Simulation summary

crystal	symmetry	case	functional	remark	result
Pt2Pd3RuSi3	Pm	-0.75% uniaxial strain along [100]	r2SCAN	-	unit cell dimension a 6.100 Å; cell parameter along the b axis 3.696 Å; unit cell dimension c 6.205 Å; ρ 11.42 g/cc; ⟨d_NN⟩ 2.410 Å; smallest first-neighbour distance of silicon 2.351 Å
trigonal FePtNi	P3m1, trigonal	-1.5% (0001) biaxial strain	PBE	-	V/N 12.9 Å³/atom
TiSi3O8	Cmmm	-	PBEsol	-	V/N 8.5 Å³/atom
tetragonal HgVSbO4	P4322, tetragonal	-	PBE+U	-	ΔH_f -1.61 eV atom⁻¹
PdNi3Ge2Si2	Pm	-1.5% biaxial strain in the (001) plane	PW91	-	density of states within about 0.2 eV of the Fermi energy 0.294 states/eV per atom
monoclinic Ta3SbO10	Pm, monoclinic	+0.8% [100] uniaxial strain	PBEsol	-	V/N 16.7 Å³/atom
cubic ordered Ta0.5Nb0.5V2	F-43m, cubic	-	PBEsol	-	density of states within about 0.2 eV of the Fermi energy 1.508 states/eV per atom
WVO4	Pmn21	+3% biaxial strain in the (010) plane, other dimensions held	PBE	doubtful	strain energy per atom 24.32 meV per atom
InPO3	R3m	-	rev-vdW-DF2	-	hole conductivity effective mass (directional harmonic mean) 0.956 m₀; modulus of rigidity (Hill average) 29.11 GPa; E_Hill 78.51 GPa; elastic stiffness constant C11 145.6 GPa; elastic stiffness constant C12 41.60 GPa; elastic stiffness constant C13 54.97 GPa
orthorhombic ScVSi2	Pmn21, orthorhombic	-2% (001) biaxial strain	PBE	-	unit cell dimension a 3.548 Å; cell parameter along the b axis 6.619 Å; unit cell dimension c 5.117 Å; ρ 4.203 g/cc; ⟨d_NN⟩ 2.464 Å; smallest first-neighbour distance of silicon 2.380 Å
orthorhombic TiMo2	Fmmm, orthorhombic	+0.5% (010) biaxial strain	PBEsol	-	longest Ti–X distance (X = first-shell neighbor) 2.739 Å; (010) out-of-plane strain -0.513 %
orthorhombic Er3Mn11C4	Cmmm, orthorhombic	-	PBE	-	V/N 12.2 Å³/atom
LuBi2O4Cl	P4/mmm	-1.5% biaxial strain in the (001) plane, other dimensions held	PBE	-	lowest zone-centre optic mode frequency (negative when imaginary) 56.86 cm-1; ε_∞ (isotropic average) 5.463
hexagonal zirconium(III) nitride (ZrN)	P63/mmc, hexagonal	-0.5% [0001] uniaxial strain	r2SCAN	-	density of states within about 0.2 eV of the Fermi energy 0.310 states/eV per atom; Fermi-surface average of v_F 4.820 10⁵ m/s; strain energy per atom 0.472 meV per atom; uniaxial stress (tension positive) -2.439 GPa
L12 LaPb3	Pm-3m	+2% biaxial strain in the (001) plane	r2SCAN	-	ρ 10.28 g/cc; ⟨d_NN⟩ 3.490 Å; smallest first-neighbour distance of lanthanum 3.490 Å; longest La–X distance (X = first-shell neighbor) 3.569 Å; (001) out-of-plane strain -2.591 %
orthorhombic TiMoAl2	Pmmm, orthorhombic	-	MACE-MPA-0 (machine-learned potential)	-	modulus of rigidity (Hill average) 50.91 GPa; E_Hill 139.3 GPa; Poisson's ratio ν_H in the Hill approximation 0.368; longitudinal wave speed c_L in a polycrystal 6.783 km/s; polycrystalline shear wave velocity 3.100 km/s; Debye temperature derived from elastic moduli 417.2 K
trigonal Zn3SSeTe	P3m1, trigonal	-	PBEsol	-	V/N 23.0 Å³/atom
tetragonal Zr4CAs4	I4/mmm, tetragonal	under 1.5 GPa	PBEsol	-	relative change in volume ΔV/V_0 -1.744 %
orthorhombic Pb4C3Ge	Amm2, orthorhombic	-	rev-vdW-DF2	-	V/N 23.0 Å³/atom
tetragonal Sr2RuSnO6	P4/mmm, tetragonal	under 5 GPa	HSE06	-	total magnetic moment per atom 0.20 μB/atom
orthorhombic PtCoSi2	Pmc21, orthorhombic	-	PET-OMat-S (machine-learned potential)	-	lowest zone-centre optic mode frequency (negative when imaginary) 81.44 cm-1
rhombohedral ordered Sn0.2Si0.8C	R3m, rhombohedral	+3.6% (11-20) biaxial strain	PET-OMAD-S+D3(BJ) (machine-learned potential)	-	strain energy per atom 41.38 meV per atom; mean in-plane stress (negative in compression) 15.59 GPa
rhombohedral ordered Sc0.5In0.5N	R-3m, rhombohedral	-	revPBE	-	modulus of rigidity (Hill average) 99.16 GPa; E_Hill 249.0 GPa; elastic stiffness constant C11 342.2 GPa; elastic stiffness constant C12 96.82 GPa; elastic stiffness constant C13 79.91 GPa
trigonal Sn2GeS3	P-3m1, trigonal	-	PBE	-	ΔH_f -0.34 eV atom⁻¹